Computed values

formula & case & theory & remark & E$_a$(from adsorbed state, 250 °C) in the Arrhenius rate law [eV] & log10 k$_{fwd}$ (k$_{fwd}$ in s⁻¹, adsorbed reactant) at 250 °C & log10 of the rate constant of the reverse reaction in s⁻¹ at 250 °C & log10 of the probability of reaction per gas-surface collision at 250 °C \\
\hline
a-SiO$_2$ slab with 4.1 surface OH per nm² & reaction O-H* + SiH2I2 → O-SiH2I* + HI, 1.45 nm² cell, gas at 10 Pa & transition-state theory on ωB97M-V//r2SCAN+rVV10 & r2SCAN+rVV10 missed its lab check on sticking probabilities; one patch of a glass that a learned potential made; the slab has a lower form & 0.94 & 2.6 & 2.5 & -8.0 \\